Calculations on the (100) surface of CaMg5Ag2 (Immm) (5.4 Å film) with r²SCAN yield a mean nearest-neighbour (NN) spacing of 2.872 angstrom, a separation of the film's two opposite outermost atomic planes of 4.303 angstrom and a minimum nearest-neighbour distance of 2.804 angstrom.
With GGA-PBEsol, we obtain for the (010) surface plane of MgPb2SnSe4 (C2/m, no. 12) (film 8.3 angstroms in thickness) a VBM depth below vacuum of 4.55 eV.
Calculations on ZrCd (P4/nmm, no. 129) with HISS yield an electronic density of states near the Fermi level (within about 0.2 eV) of 0.584 states/eV per atom and an avg. Fermi velocity v_F of 4.704 10⁵ m/s.
With r²SCAN, we obtain for a sheet of AgSb2Te4 (R-3m) (2 layers) an electronic density of states near the Fermi level (within about 0.2 eV) of 0.426 states/eV per atom.
Calculations on molybdenum at the titanium position in B2 TiCo (site fraction 1/16) with r²SCAN yield an a-axis lattice constant of 2.989 angstrom, an average distance from the dopant site to its 8 nearest neighbors of 2.613 angstrom and a lattice volume change on a per-atom basis of 0.065 %.
Calculations on chlorine at the oxygen position in Ba2RuInO6 (Fm-3m, no. 225) (site fraction 1/18) with vdW-DF2 (remark: not the ground state) yield a total magnetization of the cell of 7.998 μ_B and a largest on-site spin moment of 1.869 μ_B.
Calculations on indium at the iron position in FeZrBr6 (C2/m, no. 12) (site fraction 1/4) with rVV10 yield a substitution energy E_sub of -0.48 eV.
With HSE, we obtain for Be4SiC3N8 (C2) a theoretical band gap of 5.06 eV.
With OFR2, we obtain for MnBiO4 (Cmmm, no. 65) an electronic density of states near the Fermi level (within about 0.4 eV) of 0.248 states/eV per atom, a spin polarization around the Fermi energy of 21.23 % and a largest on-site spin moment of 3.107 μ_B.
Calculations on the (110) surface plane of WRh (P4/mmm, no. 123) (film 7.7 angstroms in thickness) with DFT-LDA (remark: doubtful: it includes the strain energy of another functional's geometry) yield a surface energy γ of 3.58 J/m^2.
With HISS, we obtain for TlSbTeO6 (P312, no. 149) a theoretical band gap of 3.48 eV.
Calculations on the (101) surface plane of Sc4Co (I4/m, no. 87) (film 5.9 angstroms in thickness) with r²SCAN yield a theoretical band gap of 0.00 eV.